| formula | system | theory | remark | result |
|---|---|---|---|---|
| amorphous HfO$_{2}$ with 6.7 OH/nm² | reaction [C4H9S]* + LaCp3 → C5H5* + [C4H9S]La(C5H5)2* (LaCp3 = tris(cyclopentadienyl)lanthanum) at a full inhibitor layer of butanethiol (bound by BuSH + OH* → C4H9S* + H2O; 3.3 per nm²), cell footprint 1.19 nm² | rev-vdW-DF2//r2SCAN+rVV10 | not checked against measurements; in the adsorbed product the ligand only bridges to the surface; one patch of a glass that a learned potential made | reaction energy to the adsorbed products, relative to the separated reactants -0.33 eV |
| bare TiN(100) | reaction [C11H19O2]* + Ru(EtCp)2 → EtCp* + [C11H19O2]Ru(EtCp)* (Ru(EtCp)2 = bis(ethylcyclopentadienyl)ruthenium) at a full inhibitor layer of 2,2,6,6-tetramethyl-3,5-heptanedione (enol) (bound by Hthd → C11H19O2* + ½ H2; 1.7 per nm²), 1.78 nm² cell, gas at 10 Pa | transition-state theory on r2SCAN+rVV10 | not checked against measurements; from a constrained structure, not a true saddle; its electronic state is in doubt; with estimated vibrations | k$_{B}$ T² d ln k/dT for the reaction from the adsorbed state at 250 °C 6.17 eV; log10 of the prefactor of the reaction from the adsorbed state in s⁻¹ at 250 °C 13.5; lg(k/s⁻¹) for the reaction starting from the adsorbed state, 250 °C -46.0; decadic logarithm of the reaction probability per incident molecule at 250 °C -58.4 |
| clean copper (100) surface | reaction [C4H9S]* + Hf(NMe2)4 → NMe2* + [C4H9S]Hf(NMe2)3* (Hf(NMe2)4 = tetrakis(dimethylamido)hafnium) at a full inhibitor layer of butanethiol (bound by BuSH → C4H9S* + ½ H2; 5.9 per nm²), cell footprint 1.01 nm², gas pressure set to 10 Pa | transition-state theory on rev-vdW-DF2//r2SCAN+rVV10 | not checked against measurements; a higher saddle may lie on the way; a product has no bond to the surface, and might desorb; a surface atom is drawn up, over an unknown barrier; an inhibitor lifts off the surface, over an unknown barrier; from a constrained structure, not a true saddle; includes a rearrangement of the surface; the top may be a constrained point on the way into the layer; with estimated vibrations | log10(k$_{rev}$/s⁻¹) at 250 °C 7.6 |
| clean ruthenium (0001) surface | reaction [C8H17O3P]H* + Hf(NMe2)4 → [C8H17O3P]Hf(NMe2)3* + HNMe2 (Hf(NMe2)4 = tetrakis(dimethylamido)hafnium) at a full inhibitor layer of octylphosphonic acid (bound by OctPO3H2 → PC8H18O3* + ½ H2; 5.7 per nm²), less one molecule per cell,, cell footprint 1.57 nm², gas pressure set to 10 Pa | transition-state theory on optB88-vdW//r2SCAN+rVV10 | not checked against measurements; a lower path may exist; from a constrained structure, not a true saddle; the final products' energy is unknown; the reference layer relaxed to a lower form; with estimated vibrations | base-10 logarithm of the per-site net rate in s⁻¹ at 150 °C, assuming no competing reactions -64.4; base-10 logarithm of the per-site net rate in s⁻¹ at 250 °C, assuming no competing reactions -53.4; base-10 logarithm of the per-site net rate in s⁻¹ at 350 °C, assuming no competing reactions -45.8 |
| clean tungsten (110) surface | reaction MoCl5 → MoCl4* + Cl* at a full inhibitor layer of phenol (bound by phenol → C6H5O* + ½ H2; 2.7 per nm²), less one molecule per cell,, cell footprint 1.48 nm², gas pressure set to 10 Pa | transition-state theory on rev-vdW-DF2//r2SCAN+rVV10 | not checked against measurements; with estimated vibrations | base-10 logarithm of the per-site net rate in s⁻¹ at 250 °C, assuming no competing reactions 4.1; base-10 logarithm of the per-site net rate in s⁻¹ at 400 °C, assuming no competing reactions 4.1; base-10 logarithm of the per-site net rate in s⁻¹ at 550 °C, assuming no competing reactions 4.0 |
| SiOCH model surface of methylated a-SiO$_{2}$ (2.8 Si-CH$_{3}$/nm², 1.4 OH/nm²) | reaction O-H* + Co(iPr-amd)2 → O-Co(iPr-amd)* + HiPr-amd (Co(iPr-amd)2 = bis(N,N'-diisopropylacetamidinato)cobalt) at a full inhibitor layer of (dimethylamino)trimethylsilane (bound by SiMe3(NMe2) + H* → SiC3H9* + C2H7N; 0.7 per nm²), cell footprint 1.45 nm² | HSE06-D3(BJ)//r2SCAN+rVV10 | not checked against measurements; from a constrained structure, not a true saddle; one patch of a glass that a learned potential made; the slab may have a lower form | TS energy relative to separated reactants -0.49 eV; E$_{a}$ from the adsorbed state 0.46 eV; TS energy on the inhibited surface relative to that on the uninhibited surface, each at its best site 0.51 eV |